Computed values

Crystal & Symmetry & Case & Method & Mean atomic volume [Å³/atom] \\
\hline
AlTaW & No. 187 & - & DFT-r2SCAN & 17 \\
Si$_4$Ta$_3$Zr & No. 25 & external pressure of 1.5 GPa & DFT-PBEsol & 16 \\